crystal  space group  system  theory  remark  result
Pd1 Ta8  -  (100) film, approximately 10 Å thick, with V on the outermost Ta sites  r2SCAN meta-GGA  -  calculated band gap 0.0 eV
4H-cadmium bromide  -  sheet, 1 monolayer  HSE12s  -  mean electron effective mass 0.36 m_e
Co3 Fe1 Mn1 Pd3  C2/m  -  MACE-MPA-0 (machine-learned potential)  -  elastic Debye temperature 396.8 K
Al2 Mo5 Ti1  P-4m2  point defect Al_Ti^{0}, pure-element reservoirs, 32-atom supercell  r2SCAN meta-GGA  -  formation energy 1.0 eV
C2 N2 Nb3 Ta1  P-6m2  -  DFT (PBEsol)  -  bulk modulus 330 GPa
Ta3W2Mo  P2/m  -  vdW-DF3-opt2  -  density of states within about 0.2 eV of the Fermi level 0.712 states/eV per atom
Sb2 Sn1 Te5  P1  -  r2SCAN+D3(BJ)  -  volume 39 Å³/atom
A15 Nb3Ir  -  point defect Pt_Ir, 1 out of 8  AM05  -  density of states within about 0.4 eV of the Fermi level 0.801 states/eV per atom
Al4 Ni3 Ti1  I4/mmm  (100) facet, 5.8 Å thick film  r2SCAN meta-GGA  -  net magnetic moment 0.3 μB/atom
Bi1 Ca3 Na3 Sb2  P-62m  -  r2SCAN meta-GGA  -  formation energy -0.9 eV/atom
Co1 Mg1 Zr1  Cmcm  point defect Mg_Co^{0}, 36-atom supercell  DFT (PBEsol)  -  mean outward shift of the defect site's first shell of neighbours 0.126 Å; largest shift of a host atom 0.224 Å
hexagonal YGaO3  P63cm  point defect Rh_Ga, 1 out of 6  r2SCAN meta-GGA  -  calculated widest gap near the Fermi level 0.919 eV; calculated gap between filled and empty levels 0.919 eV
Ag1 Pd1 Sn4  P4/mmm  (101) facet, 3.8 Å thick film  HISS  doubtful: it includes the strain energy of another functional's geometry  surface energy 0.5 J/m2
GaS  R-3m  Pb substituting for S, 1 in 14  r2SCAN+rVV10  -  substitution energy 3.9 eV
Ge2 Mn1 Rh1 Sr1  -  (100) film, approximately 8 Å thick, with Fe on the outermost Mn sites  DFT (PBEsol)  -  net magnetic moment 0.5 μB/atom
mercury selenide  P42/mnm  point defect Ag_Hg, 1 out of 16  r2SCAN meta-GGA  -  lattice constant a 7.513 Å; lattice constant c 4.377 Å; mean distance from the doped site to its 4 nearest neighbours 2.622 Å; change in volume per atom -0.888 %
Zr2InAl  I4/mmm  (100) surface, 6.5 Å film  optB88-vdW  -  work function 3.6 eV
Ga1 Pd1 Ru1 Zr1  I-4m2  -  PET-OMat-S (machine-learned potential)  -  lowest optical phonon at the zone centre (negative if imaginary) 127.5 cm⁻¹
YIr4Ga6  I-42m  (001) surface, 13.8 Å film  rev-vdW-DF2  -  density of states within about 0.2 eV of the Fermi level 0.554 states/eV per atom
Ni1 Sn3 Sr1  I4mm  point defect K_Sr, 1 out of 5  r2SCAN meta-GGA  -  density of states within about 0.4 eV of the Fermi level 0.357 states/eV per atom
Ta3NbC2N2  P-6m2  -  r2SCAN+SOC  -  density of states within about 0.2 eV of the Fermi level 0.512 states/eV per atom
Sc2InN3  C2/c  (010) surface, 4.8 Å film  HSE06 hybrid DFT  -  calculated band gap 0.4 eV
GaAl2Sb3  Cc  -  DFT (PBEsol)  -  volume 29 Å³/atom
Co1 Ir3  R-3m  (11-20) facet, 5.4 Å thick film  PBEsol+DMFT  -  calculated band gap 0.0 eV
InGeTe3  P-31m  sheet, 4 layers  rVV10  doubtful  cleavage energy 0.4 J/m2
Pd1 Sc6 Si2  P31m  point defect Ge_Si, 1 out of 6  DFT (PBEsol)  doubtful: the cells may differ in a second way, such as a distortion that only some of them made, so their differences needn't come from the stated change  density of states within about 0.4 eV of the Fermi level 1.236 states/eV per atom
Cu1 Ru3 Y2  R-3m  point defect Va_Ru^{0}, 24-atom supercell  r2SCAN-L  -  density of states within about 0.4 eV of the Fermi level 0.899 states/eV per atom
TiCoGe  -  (10-10) film, about 10 Å thick (on the ordered crystal's own axes), with Pd for the outermost Co  DFT (PBEsol)  -  mean distance to the nearest neighbour 2.405 Å; height between the outermost atoms 9.386 Å; distance from a replaced site to the nearest atom of the rest of the film 2.478 Å
Cl6 Cs2 K1 Rh1  Fm-3m  -  r2SCAN meta-GGA  -  volume 30 Å³/atom
LaLuTa2N4O2  Fmm2  -  MACE-MPA-0 (machine-learned potential)  doubtful: the cell and its end members may not have kept one structure  energy of mixing from LaTaN2O and LuTaN2O in the Fmmm structure -0.672 meV/atom
O4 Sr5  I4/m  point defect Ca_Sr (5-fold site), 1 out of 20  HISS  -  calculated widest gap near the Fermi level 3.160 eV; calculated gap between filled and empty levels 0.715 eV
Ca3 Ir2 Si4  C2/m  point defect Ir_Ca^{0} (15-fold site), pure-element reservoirs, 27-atom supercell  r2SCAN meta-GGA  -  formation energy 2.2 eV